Calculated properties

r2SCAN predicts that O interstitial at the asymmetric 86° (8 -9 1 5)/(4 -3 -1 -15) grain boundary in hcp Ru (site ranked 120 of 143 by stability with a machine-learned interatomic potential (1 = most stable), 0.97 solute atoms/nm²) (remark: the solute changed the boundary's structure) has a minimum O-Ru distance of 1.94 Å, a net Bader charge of the O solute atom of -0.99 e and a V_Vor of solute O of 10.4 Å^3.